DFT results

HSE06 on r²SCAN geometries gives an H atom (neighbours Ga at 1.53 Å (which has 3 O); nearest O at 2.70 and 2.75 Å; H at 2.08 Å) at an O vacancy holding two H (charge 0; as two H on metals; the missing O was bonded to 3 In and 1 Ga; nearest metals Ga at 1.9 Å, In at 2.3 Å, In at 2.6 Å, In at 2.6 Å and Ga at 3.3 Å) in amorphous In-Ga-Zn-O (In:Ga:Zn = 2:1:2) (remark: such values missed their lab check, which had only other elements; a learned potential made the glass) a ²H C_Q of 0.087 MHz and an asymmetry parameter of the nuclear quadrupole interaction of 0.03.

r²SCAN+rVV10 predicts that the reaction Si-F + H2 → Si-H + HF of one molecule with one Si-F bond in amorphous silicon oxyfluoride (SiOF) whose F atomic fraction is 7% (represented by Si36F8O68) (at one 1.58 Å bond picked as typical, with the attacked Si bonded to F at 1.58, O at 1.61, O at 1.61 and O at 1.61 Å, and the leaving F to 1 Si) (remark: this method missed its lab check on reaction energies; the glass is a bond-switching model) has a Gibbs energy of reaction ΔrG (25 °C, by-product as a free gas, all partial pressures 1 bar) of 1.50 eV, a Gibbs energy of reaction ΔrG (400 °C, by-product as a free gas, all partial pressures 1 bar) of 1.42 eV and a Gibbs energy of reaction ΔrG (900 °C, by-product as a free gas, all partial pressures 1 bar) of 1.34 eV.

r²SCAN-D4//ωB97X-D3(BJ) predicts that dissociative ionization of gas-phase SnHCl3 by electron impact to give SnCl3⁺ + H + 2e⁻ (remark: not checked against measurements) has a 0 K thermochemical threshold energy of 11.56 eV.

HISS gives interstitial hydrogen near the interface between amorphous HfO2 and the underlying amorphous SiO2 (4.0 Å into the amorphous SiO2 from interface 2, bonded to 1 O at charge +1, bonded to 1 Si at charge -1) (remark: one site in one model; shallow levels aren't counted; includes a wider rearrangement of the stack; its depth differs with its charge) an equilibrium trap charge state with EF at Ev of a-HfO2 of 1 e and a most stable charge state when EF lies at the CBM of a-HfO2 of -1 e.

hybrid DFT (HSE06) predicts that the point defect N_{Si} in β-Si3N4 (space group P63/m) (net spin 0 μB at charge -1 and 1 μB at charge -2) has a charge-state transition level (-1/-2) referenced to the VBM of 3.00 eV and a charge-state transition level (-1/-2) under the CBM of 2.76 eV.

rev-vdW-DF2 + harmonic transition-state theory predicts that N out-diffusion at the Rh(111) surface (1.8 N atoms/nm², from its most stable site 2.15 to 4.3 Å deep to that up to 2.15 Å deep) has a log₁₀ k (T = 200 °C, k in s⁻¹) of -6.5, a log₁₀ k (T = 300 °C, k in s⁻¹) of -3.1 and a log₁₀ k (T = 400 °C, k in s⁻¹) of -0.8.

HSE06-D3(BJ)//r²SCAN+rVV10 predicts that the reaction O-H* + TiCl4 → O-TiCl3* + HCl (first ligand exchange) on hydroxylated anatase TiO2(001), with 4.7 terminal OH per nm² (1.28 nm² cell) (remark: not checked against measurements; a more strongly bound state lies off this path) has an E_ads before reaction (negative = bound) of -1.03 eV.

r²SCAN ΔSCF on r²SCAN+rVV10 geometries predicts that a C atom (in C6H17HfN2O2; bonded to 2 H, N and C; one of 2 alike) of the adsorbed product of the step O-Hf(NEtMe)3* + H2O2 → O-Hf(NEtMe)2(OOH)* + HNEtMe (earlier: Hf(NEtMe)4 binds at O-H and loses NEtMe as HNEtMe) on (101)-oriented α-cristobalite SiO2 with a single-silanol surface concentration of 4.9 × 10¹⁴ cm⁻² (coverage 0.61 per nm²) (remark: not checked against measurements; the product may have lower forms) has a C 1s binding energy shift relative to C bonded to 2 H, N and C in gas-phase Hf(NEtMe)4 of -0.20 eV, an initial-state part of the C 1s shift (relative to C bonded to 2 H, N and C in gaseous Hf(NEtMe)4) of 0.32 eV and a final-state (screening) part of the C 1s shift (relative to C bonded to 2 H, N and C in gaseous Hf(NEtMe)4) of -0.52 eV.